First-principles data

At the r2SCAN shifted to the HSE06 gap + spin-orbit coupling level, SrBiF5 in C2/c shows a direct-transition absorption onset at α = 1 × 10⁴ cm⁻¹ of 5.19 eV, a calculated E_onset − Eg of 0.02 eV, a direct-transition absorption onset at α = 10 × 10⁴ cm⁻¹ of 5.43 eV, a linear absorption coefficient (direct transitions, 589 nm) of 0.00 per μm and an ideal solar conversion efficiency of a 0.5 micron thick PV cell without phonon-assisted absorption of 0.0 %.

At the HSE06 level, tetragonal NaNpS2 in No. 141 shows a calculated energy band gap of 1.22 eV.

According to r2SCAN+U, monoclinic MgCrSiO5 in No. 15 has an average partial charge on magnesium by Bader partitioning of 1.79 e, an average partial charge on chromium by Bader partitioning of 2.14 e, an average partial charge on silicon by Bader partitioning of 3.31 e and an average partial charge on oxygen by Bader partitioning of -1.45 e.

At the r2SCAN+rVV10 level, monoclinic RbBi in No. 14 shows a volume per atom of 43.6 Å³ per atom.